r2SCAN + Boltzmann transport with a constant mean free path gives Y6Pt13Ga4 [Im-3m] (r2SCAN structure) (remark: this method missed its lab check; the mean Hall coefficient's sign depends on the scattering that is assumed; the bands' parts of the mean Hall coefficient nearly cancel, so unequal scattering could change even its sign) an ordinary Hall coefficient R0 in the weak-field limit at 295 K (negative for electron-like carriers) of 1.22 ×10⁻¹⁰ m³/C. RPBE//rev-vdW-DF2 gives the reaction Al(C2H5)Br2* → AlBr2* + C2H5* on Al-terminated Al3Ti(110) (remark: this method puts whole depositions too far uphill) a surface reaction energy ΔE, each adsorbate in its own cell of 0.14 eV. HSE06 predicts that wurtzite Al0.67Sc0.33N with Mg on 4.17% of the cation sites and O on 4.17% of the anion sites (cell and ions relaxed to zero stress, one Al30Sc16Mg2N46O2 SQS cell, single ferroelectric domain) (remark: not checked against measurements) has an elastic constant C11 of 307 GPa, an elastic constant C12 of 150 GPa, an elastic constant C13 of 133 GPa, an elastic constant C33 of 184 GPa and an elastic constant C44 of 106 GPa. RPBE on rescaled r2SCAN geometries gives a free-standing (0001) slab, 1.08 nm thick, of hexagonal Os [#194] (number of atomic layers N = 5) (remark: not checked against measurements) an excess energy with respect to bulk at 0 K of 0.464 eV/atom and an excess energy per unit nominal surface area at 0 K of 2.81 J m-2. DD-PBE0 predicts that a single O2 molecule in an interstitial position in amorphous 1:1 In-Ga oxide (at a site beside a void where it rests at charge 0 as a triplet O2 molecule, with O bonded to In at 2.43 Å, and O bonded to In at 2.42 Å) (remark: a learned potential made the glass; not checked against measurements, and a related check on crystals missed; one site in one model) has a correlation energy U including structural relaxation of 0.79 eV. LC-ωPBE-D3(BJ)/SMD//B3LYP-D4 predicts that H3O⁺-mediated hydrolysis of the Si–O bond of Si(OCH2CH3)3-OCH2CH3 in water (associative pathway, 3 additional explicit waters, etchant concentration 1 mol/L) (remark: this method missed its lab check; probably too high, as the hydronium must stay beside the bond) has an effective activation Gibbs energy at 25 °C (maximum rise above the lowest preceding minimum, reactants included) of 86.4 kJ mol⁻¹ and a log10 of the reaction rate per bond in 1/s from the Eyring equation at 25 °C with 1 M etchant of -2.4. r2SCAN predicts that (Sc, Nb)-codoped t-HfO2 (P42/nmc) with dopants on 3.12% and 3.12% of cation sites, respectively (fully relaxed Hf30ScNbO64 supercell, one special quasi-random structure) (remark: the same calculation in r2SCAN+rVV10 missed its lab check; the tetragonal cell has distorted in this method) has an energy relative to the polar o-phase (Pca2_1) of 73.3 meV per formula unit. r2SCAN+rVV10 predicts that In_4 on monolayer h-BN (lowest-energy 2D structure, lying flat) has a minimum intra-cluster In-In bond length of 2.95 Å, a d_min(N_surf) of 3.35 Å, a net Bader charge of the cluster of 0.10 e, a Hirshfeld net spin population N↑ − N↓ of the cluster of 0.0 Bohr magnetons and an adhesion energy from a single-point free-cluster reference at the supported geometry (positive if bound) of 0.72 eV. RPBE//r2SCAN+rVV10 predicts that the TiN(100) surface carrying 2.8 adsorbed hydrogen atoms per nm², with no adsorbates beforehand (0.71 nm^2 surface supercell) has a Φ of 4.30 eV and a work function change relative to the unmodified surface of 1.66 eV. HSE06 gives hexagonal Rh6MgAs4 [#187] (r²SCAN geometry) a G/A (ballistic) across (0001) of 0.315 ×10¹⁵ S/m², a G/A (ballistic) across (10-10) of 0.297 ×10¹⁵ S/m², a G/A (ballistic) across (11-20) of 0.302 ×10¹⁵ S/m² and a G/A (ballistic) across (10-11) of 0.316 ×10¹⁵ S/m². ωB97M-V without VV10//ωB97X-D3(BJ) predicts that gaseous SiBr(NMe2) (name: bromo(dimethylamido)silicon) has a magnitude of the dipole moment of 3.22 D. HSE06-D3(BJ)//r2SCAN+rVV10 gives the etch reaction InF3(s) + 3 H2(g) → InH3(g) + 3 HF(g) of bulk InF3 [R-3c] (remark: only r2SCAN+rVV10 has a lab check's verdict) an overall reaction energy, normalized per atom removed of 4.12 eV. B2GP-PLYP-D3(BJ)//ωB97X-D3(BJ) gives the gas-phase dissociation FeCp(CO) → Fe(CO) + Cp (remark: not checked against measurements; spin-contaminated; a ground state's spin is unsure) a D_0 of 3.63 eV. r2SCAN+rVV10 predicts that m-phase Hf0.25Zr0.75O2 (P21/c) with a cerium content of 3.12% of all cations (fully relaxed Zr24Hf7CeO64 supercell, one special quasi-random structure) has a crystal density of 6.808 g cm⁻³ and an effective polar-mode frequency of 344 cm^-1. optB88-vdW//rev-vdW-DF2 gives the reaction HN(CH3)2* → N(CH3)2* + H* on Si-terminated MnP-type RhSi(011) (axes b < a < c) (remark: the same calculation in rev-vdW-DF2 missed its lab check) a forward activation barrier from the adsorbed reactant of 0.88 eV and an Ea,app (from the gas-phase reactant) of -0.74 eV. r2SCAN+rVV10 gives a free-standing (110) film of 5 cation layers cut from rock salt (Fm-3m) MgO (bare) (remark: this method missed its lab check) a (d_1,2 − d_bulk)/d_bulk for cation planes numbered from the surface (mean over both sides of the slab) of -12.3 % and a (d_2,3 − d_bulk)/d_bulk for cation planes numbered from the surface (mean over both sides of the slab) of 4.1 %. r2SCAN gives Pt replacing Al in AlN (charge-state-specific ground-state geometry) (remark: not checked against measurements) a lowest principal value of the elastic dipole tensor for q = -1, EF = E_VBM (positive = expansive) of 5.1 eV, an intermediate principal double-force moment of the defect (elastic dipole, positive = expansive), charge -1, Fermi level at the top of the valence band of 12.7 eV and an elastic dipole tensor, max. principal value (q = -1, EF at VBM, > 0 for expansion) of 18.3 eV. optB88-vdW on rev-vdW-DF2 geometries predicts that an ordered monolayer of the amine C4H11N (R-NH2 → RNH2*, R = butyl) on clean Cu(100) (surface density 5.26 molecules per nm², 2 in each cell) (remark: not checked against measurements) has a SAM formation energy per molecule vs the unfunctionalized surface and gas-phase precursor (negative if exothermic) of -0.99 eV. r2SCAN gives interstitial H in ZnO (most stable configuration on the diffusion path) (remark: a rival form or path lies close; not checked against measurements) a relaxation volume (charge state +1, electron reservoir at the VBM) of 9.4 Å3 and a relaxation volume for q = +1, EF at the CBM of 11.1 Å3. r2SCAN+rVV10 predicts that atomic O adsorbed on bare anatase TiO2(001) (0.78/nm² coverage) (remark: the real surface's reconstruction is left out; a bond of the surface opens) has a Q_Bader(adsorbate), net of -0.61 e, a shift in the local vacuum level above the surface upon adsorption of 0.21 eV and an absolute net spin population of the adsorbate from Hirshfeld analysis of 0.00 Bohr magnetons. rev-vdW-DF2 predicts that a single substitutional F impurity in the surface plane of W(110) (off-site relaxation of F) (remark: metastable, as the impurity lies lower away from the site) has a Δz of F from the topmost clean-surface atoms (positive outward) of 1.28 Å, a shift of F from its lattice site of 1.95 Å, a shortest F–W distance of 2.13 Å, a Bader charge of the fluorine atom of -0.72 e and a maximum host-atom displacement Δr_max of 0.10 Å. r2SCAN+rVV10 predicts that the etch step (*Si)3SiBr + Br2(g) → (*Si)2SiBr2 + *SiBr (Br2 breaking the Si-Si back bond) on Si(111) terminated with one Br per outermost Si atom (1.15 nm^2 surface supercell) (remark: not checked against measurements) has a reactant adsorption energy before reaction (negative means binding) of -0.23 eV. PBEsol gives the RP-type layered perovskite Sr4Ti3O10 ((001) film clamped to the lattice of SrMoO3, space group Aea2, the ideal Ruddlesden-Popper cell's axes a ≤ b) (remark: not checked against measurements) an avg. Ti polar shift ∥ a of 0.082 Å, a mean polar off-centring of titanium along the b axis of 0.082 Å and a site-averaged Ti polar displacement δc of 0.000 Å. PBEsol ΔSCF on HSE06 geometries gives an Al atom (bonded to 5 O at 1.78 to 1.97 Å; 1.9 Å into the amorphous Al2O3 from the interface) in a stack of Al2O3/Si(001) (remark: atoms' shifts narrowly missed their lab check; one small model of the interface; the frozen core made Al's shifts 12% off in test molecules) a ΔBE(Al 2p) vs. the amorphous Al2O3 interior mean of -0.10 eV, an initial-state component of the aluminum 2p chemical shift from the mean peak position inside the amorphous Al2O3 of 0.21 eV and a ΔBE(Al 2p) from final-state screening (vs. a-Al2O3 interior average) of -0.31 eV. r2SCAN+rVV10 predicts that tetragonal (P42/nmc) Hf0.5Zr0.5O2 with La on 3.12% of the cation sites and F on 1.56% of the anion sites (stress-free, one quasi-random Zr16Hf15LaO63F cell) (remark: not checked against measurements) has a direction-averaged optical permittivity of 4.89. r2SCAN+rVV10//rev-vdW-DF2 gives the elementary step SiCl2CH3* + * → SiClCH3* + Cl* on tetragonal MoSi2(112) with Si termination (remark: the same calculation in rev-vdW-DF2 missed its lab check; no saddle, as the path falls straight to the products) a maximum energy along the proposed reaction path, relative to the adsorbed reactant of 0.42 eV. ωB97M-V//ωB97X-D3(BJ) predicts that gaseous MnMe(CO)3⁺ (cation of: tricarbonyl(methyl)manganese) (remark: a ground state's spin is unsure) has a spin multiplicity of the ground state of 6. ωB97M-V//ωB97X-D3(BJ) gives gaseous Ta(NtBu)(NEt2)2 (name: (tert-butylimido)bis(diethylamido)tantalum) a Ta 5d component of the MO hosting the attached electron after geometry relaxation of the anion of 61 %, a Ta 6s component of the MO hosting the attached electron after geometry relaxation of the anion of 33 % and a root-mean-square (RMS) radius of the orbital occupied by the extra electron in the geometry-optimized anion of 2.0 Å. rev-vdW-DF2 gives Si2Cl6 adsorbed on bare Rh(111) (coverage 1.01 per nm², intact) (remark: the same calculation in r2SCAN+rVV10 missed its lab check; at best metastable, as a reacted form is lower in r2SCAN+rVV10) an E_ads (negative for stable adsorption) of -0.74 eV. TASK on r2SCAN geometries predicts that In-site-doped InP (F-43m) with 7.3×10²⁰ Mg atoms per cm³ (3.7% of that sublattice) (non-SOC calculation, ordered array of charge-neutral dopants, undoped r2SCAN+rVV10 cell parameters) (remark: not checked against measurements) has a root-mean-square matrix element for hole scattering by dopants, multiplied by the cell volume, at wavevector transfer 0.62 Å⁻¹ and 0.28 eV from the band edge of 6 eV Å³. a mean-field microkinetic model on r2SCAN+rVV10//rev-vdW-DF2 (worse than guessing on published processes) predicts that thermal ALD of RuAl on Al-terminated RuAl(100) from Ru(C6H6)(chd), then AlH(CH3)2 (doses: 10 Pa for 2 s then 100 Pa for 10 s, with 5 s purges, chd: 1,3-cyclohexadiene) (remark: this model missed its lab check; growth from the precursor alone may be false; the model has no sink for the precursor's carbon, so any that stays limits growth; no growth of RuAl, with solid C favoured; that may be false, as this functional puts deposition too far uphill) has a net growth per cycle of aluminum at a deposition temperature of 200 °C of 0.00 atoms/nm² and a net growth per cycle of ruthenium at a deposition temperature of 200 °C of 0.00 atoms/nm². r2SCAN-D4//ωB97X-D3(BJ) (ωB97X-V for some structures) predicts that the reactant complex of the gas-phase oxidative addition MoCp(CO)(NO) + CH3CH2I → Mo(C2H5)CpI(CO)(NO) (singlet) (remark: not checked against measurements) has an enthalpy at 298 K with respect to the infinitely separated reactants of -125.8 kJ mol⁻¹.